CaNbVO₆ (No. 2) (P1̄ chemical order, 67% hetero-pairs) was studied in Hartree-Fock (remark: doubtful: it includes the strain energy of another functional's geometry), where its energy per atom referenced to the Cm atomic arrangement equals -9.256 meV per atom.
Ta₃WB₄ (No. 8) (Imm2 ordering) was studied in MACE-MPA-0 (machine-learned potential), where its energy per atom referenced to the Cm atomic arrangement equals 0.498 meV per atom.
Within LC-ωPBE, Sb₄O₂S₂TeSe (No. 2) (P1̄ chemical order, 100% hetero-pairs) (remark: doubtful: it includes the strain energy of another functional's geometry) is found to have an energy per atom referenced to the Cm atomic arrangement of 1.016 meV per atom.
BeZnSe₂ (No. 8) was studied in PBEsol+D3(BJ) (remark: doubtful: it includes the strain energy of another functional's geometry), where its energy per atom referenced to the Cm atomic arrangement equals 23.52 meV per atom.